Simulation summary

## monoclinic Co<sub>2</sub>NiSe<sub>4</sub>, (001) slab, t<sub>film</sub> = 5.3 Å
TM results
N(E) within ~0.2 eV of E<sub>F</sub>: 0.910 states/eV per atom

## Ti (titanium) (space group R-3m)
MS1 results
N(E) within ~0.2 eV of E<sub>F</sub>: 1.052 states/eV per atom
average v<sub>F</sub>: 2.979 10⁵ m/s

## In<sub>6</sub>PSb<sub>5</sub> (space group C2/m), (100) slab, t<sub>film</sub> = 12.9 Å
r²SCAN results
N(E) within ~0.2 eV of E<sub>F</sub>: 0.381 states/eV per atom

## SrBa<sub>3</sub> (space group C2/m), (100) slab, t<sub>film</sub> = 12.2 Å
vdW-DF results
N(E) within ~0.2 eV of E<sub>F</sub>: 1.090 states/eV per atom

## Y<sub>3</sub>Ge<sub>2</sub> (space group P4/mbm), (100) slab, t<sub>film</sub> = 11.3 Å
r²SCAN+D3(BJ) results
N(E) within ~0.2 eV of E<sub>F</sub>: 0.917 states/eV per atom

## IrZr<sub>2</sub>P (space group P2<sub>1</sub>/m)
LDA results
N(E) within ~0.2 eV of E<sub>F</sub>: 0.728 states/eV per atom

## Sc2ZrZn (space group P4/mmm), (110) surface, 6.8 Å film
PBEsol results
N(E) within ~0.2 eV of E<sub>F</sub>: 1.503 states/eV per atom

## Al<sub>2</sub>Fe<sub>3</sub>B<sub>2</sub> (space group Cmmm), (110) slab, t<sub>film</sub> = 14.2 Å
HISS results
N(E) within ~0.2 eV of E<sub>F</sub>: 0.185 states/eV per atom
near-E<sub>F</sub> spin polarization: -15.87 %
maximum local spin moment: 2.757 μB

## Ga<sub>4</sub>CuNi<sub>2</sub>Y (space group R-3m), (10-10) slab, t<sub>film</sub> = 5.8 Å
PBEsol results
N(E) within ~0.2 eV of E<sub>F</sub>: 0.460 states/eV per atom

## Ru<sub>2</sub>CaCP (space group Cmcm), (100) slab, t<sub>film</sub> = 7.5 Å
PBEsol results
N(E) within ~0.2 eV of E<sub>F</sub>: 0.539 states/eV per atom

## PtSeTe (space group P2<sub>1</sub>/m), (010) slab, t<sub>film</sub> = 9.8 Å
mBEEF results
N(E) within ~0.2 eV of E<sub>F</sub>: 0.357 states/eV per atom

## AgPtRu<sub>2</sub> (space group R3m), (11-20) slab, t<sub>film</sub> = 4.1 Å
HSE06 results
N(E) within ~0.2 eV of E<sub>F</sub>: 0.717 states/eV per atom